First-principles data

Compound; Symmetry; Functional; Result
Li2Mn2OF6; P-1; HSE06 hybrid DFT; calculated E_gap 3.5 eV
Mg3AgAu6; P2_1/m; r2SCAN meta-GGA; "average Bader volume of Mg 5.7 Å^3; average Bader volume of Ag 16.8 Å^3; average Bader volume of Au 23.4 Å^3"
ScPdZn4; F-43m; r2SCAN meta-GGA; "absorptive part of the interband relative permittivity at 3 eV 16; absorptive part of the interband relative permittivity at 5 eV 7.6"
Sr4Sn2Se9; Pbam; r2SCAN+SOC; "VB spin splitting 0.00 meV; VB spin-splitting coefficient α 0.00 eV Å; SOC-induced conduction-band spin splitting 0.00 meV; coefficient α of the linear-in-k spin splitting in the conduction band 0.00 eV Å"